Calculated properties

amorphous InGaZnO4 of low density (4.75 g/cm³), In atom (bonded to 5 O at 2.11 to 2.20 Å), defect-free, quenched sample 3 by LAK on r2SCAN geometries (remark: such values missed their lab check, which had only other elements; a learned potential made the glass) → quadrupole coupling C_Q of ¹¹⁵In 285 MHz